Simulation summary

According to HSE06 on r2SCAN geometries, ZnTe (F-43m) with a substitutional aluminum concentration of 1.1×10²¹ cm⁻³ (6.25% of the zinc sublattice) (periodically arranged neutral impurities, cell dimensions from r2SCAN+rVV10 for the undoped crystal, no spin-orbit interaction) (remark: not checked against measurements) has an energy of the L valley above the CBM (undoped) of 0.398 eV and a conduction valley shift (EL − Ec)_doped − (EL − Ec)_undoped of 0.004 eV.